First-principles data

a collision-limit estimate on PBE0-D3(BJ) predicts that the gas-phase reaction BBr3(OMe2) → BBr3 + Me2O (remark: not checked against measurements; at the collision or kT/h limit) has a log10 of an upper bound on the high-pressure rate constant in s⁻¹ (300 °C) of 13.1. a collision-limit estimate on r2SCAN-D4//PBE0-D3(BJ) predicts that the gas-phase reaction GeCl3(NHtBu) → GeCl3 + NHtBu (remark: not checked against measurements) has a log10 of an upper bound on the high-pressure rate constant in s⁻¹ (200 °C) of -12.9, a log10 of an upper bound on the high-pressure rate constant in s⁻¹ (300 °C) of -7.2 and a log10 of an upper bound on the high-pressure rate constant in s⁻¹ (400 °C) of -3.1. a collision-limit estimate on r2SCAN-D4//PBE0-D3(BJ) predicts that the gas-phase reaction BH2(nPr) → BH2 + nPr (remark: not checked against measurements) has a log10 of an upper bound on the high-pressure rate constant in s⁻¹ (200 °C) of -25.3, a log10 of an upper bound on the high-pressure rate constant in s⁻¹ (300 °C) of -17.6 and a log10 of an upper bound on the high-pressure rate constant in s⁻¹ (400 °C) of -12.2. a collision-limit estimate on ωB97M(2)//PBE0-D3(BJ) predicts that the gas-phase reaction Sn(OEt)4 → Sn(OEt)3 + OEt (remark: not checked against measurements) has a log10 of an upper bound on the high-pressure rate constant in s⁻¹ (200 °C) of -14.2, a log10 of an upper bound on the high-pressure rate constant in s⁻¹ (300 °C) of -7.9 and a log10 of an upper bound on the high-pressure rate constant in s⁻¹ (400 °C) of -3.5. a collision-limit estimate on PBE0-D3(BJ) predicts that the gas-phase reaction BMe2(acac) → BMe2 + acac (acac: acetylacetonato) (remark: not checked against measurements) has a log10 of an upper bound on the high-pressure rate constant in s⁻¹ (200 °C) of -37.3, a log10 of an upper bound on the high-pressure rate constant in s⁻¹ (300 °C) of -27.1 and a log10 of an upper bound on the high-pressure rate constant in s⁻¹ (400 °C) of -19.8. a collision-limit estimate on ωB97M-V//PBE0-D3(BJ) predicts that the gas-phase reaction TiEtCl3 → TiEtCl2 + Cl (remark: not checked against measurements) has a log10 of an upper bound on the high-pressure rate constant in s⁻¹ (200 °C) of -26.6, a log10 of an upper bound on the high-pressure rate constant in s⁻¹ (300 °C) of -19.0 and a log10 of an upper bound on the high-pressure rate constant in s⁻¹ (400 °C) of -13.7. a collision-limit estimate on PBE0-D3(BJ) predicts that the gas-phase reaction GeMe3(NMe2) → GeMe3 + NMe2 (remark: not checked against measurements) has a log10 of an upper bound on the high-pressure rate constant in s⁻¹ (200 °C) of -13.6, a log10 of an upper bound on the high-pressure rate constant in s⁻¹ (300 °C) of -7.8 and a log10 of an upper bound on the high-pressure rate constant in s⁻¹ (400 °C) of -3.8. a collision-limit estimate on CCSD(T)//PBE0-D3(BJ) gives the gas-phase reaction Mn(allyl)2 → Mn(allyl) + allyl (remark: not checked against measurements; a ground state's spin is unsure; a large T1 diagnostic; the program warned about an electronic state) a log10 of an upper bound on the high-pressure rate constant in s⁻¹ (200 °C) of -3.9, a log10 of an upper bound on the high-pressure rate constant in s⁻¹ (300 °C) of 0.2 and a log10 of an upper bound on the high-pressure rate constant in s⁻¹ (400 °C) of 3.1. a collision-limit estimate on r2SCAN-D4//PBE0-D3(BJ) predicts that the gas-phase reaction Ru(thd)3 → Ru(thd)2 + thd (thd: 2,2,6,6-tetramethyl-3,5-heptanedionato) (remark: not checked against measurements) has a log10 of an upper bound on the high-pressure rate constant in s⁻¹ (200 °C) of -15.5, a log10 of an upper bound on the high-pressure rate constant in s⁻¹ (300 °C) of -8.8 and a log10 of an upper bound on the high-pressure rate constant in s⁻¹ (400 °C) of -4.2. a collision-limit estimate on CCSD(T)//PBE0-D3(BJ) gives the gas-phase reaction [ZnHBr]2 → 2 ZnHBr (remark: not checked against measurements) a log10 of an upper bound on the high-pressure rate constant in s⁻¹ (200 °C) of 8.1, a log10 of an upper bound on the high-pressure rate constant in s⁻¹ (300 °C) of 9.6 and a log10 of an upper bound on the high-pressure rate constant in s⁻¹ (400 °C) of 10.6. a collision-limit estimate on ωB97M(2)//PBE0-D3(BJ) gives the gas-phase reaction SiH2(C2H4) → SiH2 + C2H4 (remark: not checked against measurements) a log10 of an upper bound on the high-pressure rate constant in s⁻¹ (200 °C) of -2.9, a log10 of an upper bound on the high-pressure rate constant in s⁻¹ (300 °C) of 0.8 and a log10 of an upper bound on the high-pressure rate constant in s⁻¹ (400 °C) of 3.3. a collision-limit estimate on CCSD(T)//PBE0-D3(BJ) gives the gas-phase reaction GeMe3(NHMe) → GeMe3 + NHMe (remark: not checked against measurements) a log10 of an upper bound on the high-pressure rate constant in s⁻¹ (200 °C) of -19.4, a log10 of an upper bound on the high-pressure rate constant in s⁻¹ (300 °C) of -12.8 and a log10 of an upper bound on the high-pressure rate constant in s⁻¹ (400 °C) of -8.1.